Simulation summary

Ta₅V (No. 65) by r²SCAN -> longest Ta bond length in the first coordination shell 3.413 Å